DFT results

When Cd_In (site 1 of 5) in Cu11In9 (P2/m) (on 1 of 18 sublattice sites) is calculated with PBEsol, the density of states within about 0.4 eV of the Fermi level is 0.255 states/eV per atom.
We ran PBEsol+DMFT on Nb substituting for In in rock-salt InN (Fm-3m) (1 in 16) and found that its largest lasting moment of a d shell in the paramagnet is 0.920 μB and its largest instantaneous moment of a d shell is 1.689 μB.
When NbCoSi (F-43m) is calculated with EV93, the calculated widest gap near the Fermi level is 0.885 eV and the calculated gap between filled and empty levels is 0.885 eV.
We ran PBEsol on the (110) surface of Pd5Zn4Al (P4/mmm) (8.6 Å film) (remark: doubtful) and found that its density of states within about 0.2 eV of the Fermi level is 0.303 states/eV per atom.